r2SCAN meta-GGA gives an Ag dopant on a Ga site in luzonite Ga$_{0.75}$Al$_{0.25}$As (ordered alloy) (remark: this charge state isn't settled) a nearest-neighbour distance d$_{NN}$ of Ag (neighbour: As), charge 0 of 2.51 angstrom and a distance of the Ag atom from the lattice site, charge 0 of 0.08 angstrom.